First-principles data

- the gas-phase protolysis Ta(CH3O)2(OH)3 + H2O → Ta(CH3O)(OH)4 + CH3OH: ωB97M-V//ωB97X-D3(BJ) Eckart tunnelling correction κ for the highest-energy TS at 100 °C 1, Eckart tunnelling correction κ for the highest-energy TS at 200 °C 1, Eckart tunnelling correction κ for the highest-energy TS at 300 °C 1, Eckart tunnelling correction κ for the highest-energy TS at 400 °C 1
- the gas-phase ligand exchange Ta((CH3)3CN)(N(CH3)2)3 + SiH2I2 → Ta((CH3)3CN)(N(CH3)2)2I + SiH2IN(CH3)2: ωB97M-V//ωB97X-D3(BJ) Eckart tunnelling correction κ for the highest-energy TS at 100 °C 1, Eckart tunnelling correction κ for the highest-energy TS at 200 °C 1, Eckart tunnelling correction κ for the highest-energy TS at 300 °C 1, Eckart tunnelling correction κ for the highest-energy TS at 400 °C 1
- reaction Hf(CH3O)4(g) + SiH3N(CH3)2(g) → Hf(N(CH3)2)(CH3O)3(g) + SiH3OCH3(g) (ligand exchange): ωB97M-V//ωB97X-D3(BJ) Eckart tunnelling correction κ for the highest-energy TS at 100 °C 1, Eckart tunnelling correction κ for the highest-energy TS at 200 °C 1, Eckart tunnelling correction κ for the highest-energy TS at 300 °C 1, Eckart tunnelling correction κ for the highest-energy TS at 400 °C 1
- Ti(CH3O)F3 + CH3OH → Ti(CH3O)2F2 + HF (gas-phase protonolysis): ωB97M-V//ωB97X-D3(BJ) Eckart tunnelling correction κ for the highest-energy TS at 100 °C 1, Eckart tunnelling correction κ for the highest-energy TS at 200 °C 1, Eckart tunnelling correction κ for the highest-energy TS at 300 °C 1, Eckart tunnelling correction κ for the highest-energy TS at 400 °C 1
- Sc(N(CH3)2)3 + SiH4 → Sc(N(CH3)2)2(SiH3) + HN(CH3)2 (silylation, gas phase): ωB97M-V//ωB97X-D3(BJ) Eckart tunnelling correction κ for the highest-energy TS at 100 °C 1, Eckart tunnelling correction κ for the highest-energy TS at 200 °C 1, Eckart tunnelling correction κ for the highest-energy TS at 300 °C 1, Eckart tunnelling correction κ for the highest-energy TS at 400 °C 1
- TaBr5 + Al(N(CH3)2)3 → Ta(N(CH3)2)Br4 + Al(N(CH3)2)2Br (ligand exchange, gas phase): ωB97M-V//ωB97X-D3(BJ) Eckart tunnelling correction κ for the highest-energy TS at 100 °C 1, Eckart tunnelling correction κ for the highest-energy TS at 200 °C 1, Eckart tunnelling correction κ for the highest-energy TS at 300 °C 1, Eckart tunnelling correction κ for the highest-energy TS at 400 °C 1
- gas-phase ligand exchange PtH(CH3)2Cp + BH3 → PtH2(CH3)Cp + BH2CH3: ωB97M-V//ωB97X-D3(BJ) Eckart tunnelling correction κ for the highest-energy TS at 100 °C 1, Eckart tunnelling correction κ for the highest-energy TS at 200 °C 1, Eckart tunnelling correction κ for the highest-energy TS at 300 °C 1, Eckart tunnelling correction κ for the highest-energy TS at 400 °C 1
- abstraction reaction Ti(CH3)Cl3 + SiCl3 → Ti(CH3)Cl2 + SiCl4 in the gas phase: ωB97M-V//ωB97X-D3(BJ) Eckart tunnelling correction κ for the highest-energy TS at 100 °C 1, Eckart tunnelling correction κ for the highest-energy TS at 200 °C 1, Eckart tunnelling correction κ for the highest-energy TS at 300 °C 1, Eckart tunnelling correction κ for the highest-energy TS at 400 °C 1
- gas-phase ligand exchange PtH2(CH3)Cp + SiH4 → PtH3Cp + SiH3CH3: ωB97M-V//ωB97X-D3(BJ) Eckart tunnelling correction κ for the highest-energy TS at 100 °C 1.1, Eckart tunnelling correction κ for the highest-energy TS at 200 °C 1, Eckart tunnelling correction κ for the highest-energy TS at 300 °C 1, Eckart tunnelling correction κ for the highest-energy TS at 400 °C 1
- reaction MoOF4(g) + SiHCl3(g) → MoO(SiCl3)F3(g) + HF(g): ωB97M-V//ωB97X-D3(BJ) (ωB97X-V for some structures) Eckart tunnelling correction κ for the highest-energy TS at 100 °C 3.2, Eckart tunnelling correction κ for the highest-energy TS at 200 °C 2, Eckart tunnelling correction κ for the highest-energy TS at 300 °C 1.6, Eckart tunnelling correction κ for the highest-energy TS at 400 °C 1.4
- gas-phase protolysis Sc(Me-amd)Cp2 + CH3OH → Sc(Me-amd)(CH3O)Cp + CpH, Me-amd: N,N'-dimethylacetamidinate: ωB97M-V//ωB97X-D3(BJ) Eckart tunnelling correction κ for the highest-energy TS at 100 °C 2.3, Eckart tunnelling correction κ for the highest-energy TS at 200 °C 1.7, Eckart tunnelling correction κ for the highest-energy TS at 300 °C 1.4, Eckart tunnelling correction κ for the highest-energy TS at 400 °C 1.3